{"formula": "Cs2Ac2Ti3O10", "sg": "I4/mmm", "xc": "r2SCAN meta-GGA", "formation energy from the elements [eV/atom]": -3.29}
{"formula": "tetragonal Ti₄CoIr₃", "sg": "I4/mmm", "xc": "r2SCAN meta-GGA", "formation energy from the elements [eV/atom]": -0.82}